DFT results

Q: What does r2SCAN with HSE06 band edges give for a Zr interstitial in zircon-type ZrSiO4 (defect formation energy minimized over growth conditions)?
A: The midgap formation energy is 4.06 eV.